{"compound": "BaCuZnGa2", "space_group": "I-4m2", "method": "r²SCAN", "heat of formation [eV/atom]": -0.31}
{"compound": "CuZrSn", "space_group": "P63mc", "method": "SCAN", "remark": "doubtful: it includes the strain energy of another functional's geometry", "heat of formation [eV/atom]": -0.50}
{"compound": "ordered Ta2Ge0.5Si0.5N", "space_group": "P-6m2", "method": "N12", "heat of formation [eV/atom]": -0.64}
{"compound": "Pd3SeS5", "space_group": "R3", "method": "SCAN+rVV10", "heat of formation [eV/atom]": -0.34}
{"compound": "PbZn3Se2Te2", "space_group": "Amm2", "method": "PET-OMAD-S (machine-learned potential)", "heat of formation [eV/atom]": -0.41}
{"compound": "3R-silver gallium oxide", "method": "GGA-PBEsol", "heat of formation [eV/atom]": -1.33}
{"compound": "Fe2Ni2In", "space_group": "R-3m", "method": "GGA-PBEsol", "heat of formation [eV/atom]": 0.07}
{"compound": "WTi2S2Se4", "space_group": "Cm", "method": "MS0", "remark": "doubtful: it includes the strain energy of another functional's geometry", "heat of formation [eV/atom]": -0.90}
{"compound": "BaMoF6", "space_group": "R-3m", "method": "r²SCAN+rVV10", "heat of formation [eV/atom]": -3.34}
{"compound": "RbSnInBr5Cl", "space_group": "P1", "method": "HSE", "heat of formation [eV/atom]": -1.22}
{"compound": "MoPtAl2", "space_group": "P4/mmm", "method": "r²SCAN", "heat of formation [eV/atom]": -0.61}
{"compound": "CdZn2SeTeS", "space_group": "Cm", "method": "WC", "remark": "doubtful: it includes the strain energy of another functional's geometry", "heat of formation [eV/atom]": -0.55}
{"compound": "CuAuSn", "space_group": "I4mm", "method": "optB88-vdW", "heat of formation [eV/atom]": 0.08}
{"compound": "ordered ZnSn0.5Ge0.5N2", "space_group": "Pc", "method": "WC", "remark": "doubtful: it includes the strain energy of another functional's geometry", "heat of formation [eV/atom]": -0.16}
{"compound": "Ti2Mo2N3", "space_group": "I4/mmm", "method": "PET-OMat-S (machine-learned potential)", "heat of formation [eV/atom]": -1.07}
{"compound": "ZrNbAl4", "space_group": "F-43m", "method": "OFR2", "heat of formation [eV/atom]": -0.45}